r2SCAN meta-GGA gives AuBi₄Pd₁₅ in P4/mmm an ε1 at 633 nm of -9.3 and an optical dielectric constant (imaginary part, 633 nm) of 36.

r2SCAN meta-GGA gives Ca₂Ga₃Ru in P6₃/mmc a bare conduction-electron plasma energy Ep of 3.17 eV, a lowest bare plasma energy over all polarisations of 3.08 eV, a ħω of the lowest plasmon of 13.83 eV, a solar absorptivity of the opaque material of 45 %, a T_lum (film thickness 10 nm) of 21 % and a hyperbolic bandwidth of 0.00 eV.